Compound; Space group; Functional; Number of electrons per f.u. not assigned to any atom
La3Y2Bi3; P63/mcm; r²SCAN+rVV10; 0.24
YMg11Pd; C2/m; r2SCAN; 4.09
MgHf3Ru2; P4/mmm; r2SCAN; 0.60
Y5InSn2; I4/mcm; r2SCAN; 0.26